| Crystal | Space group | System | Method | Remark | Substitutional energy [eV] |
|---|---|---|---|---|---|
| Pd₃In | Pmmn, no. 59 | Hg replacing In (HgIn), 1 of 8 replaced | HSE | - | 1.32 |
| C40 chromium disilicide | P6₂22, no. 180 | Y replacing Cr (YCr), 1 of 9 replaced | MS-B86bl | doubtful: it includes the strain energy of another functional's geometry | 3.40 |
| Ge₂SSe | P3m1, no. 156 | Sb replacing S (SbS) (site 1 of 3), 1 of 12 replaced | r²SCAN | doubtful: it includes the strain energy of another functional's geometry | 1.02 |
| Ni₃Sn | P6₃/mmc, no. 194 | Rh replacing Ni (RhNi), 1 of 18 replaced | MACE-MPA-0 (machine-learned potential) | - | -0.10 |
| Rb₂Cu₂TiS₄ | P4₂/mcm, no. 132 | Sb replacing Ti (SbTi), 1 of 4 replaced | HSE | doubtful: it includes the strain energy of another functional's geometry | 5.98 |
| Y₂TeS | R3m, no. 160 | Se replacing Te (SeTe), 1 of 13 replaced | OFR2 | doubtful: it includes the strain energy of another functional's geometry | -0.66 |
| HgZnTe₂ | P1, no. 1 | Al replacing Zn (AlZn) (site 1 of 3), 1 of 6 replaced | r²SCAN | doubtful | 0.79 |
| T′-La2CuO4 | I4/mmm | K substituting for La, 1 in 10 | BEEF-vdW | doubtful: it includes the strain energy of another functional's geometry | 8.64 |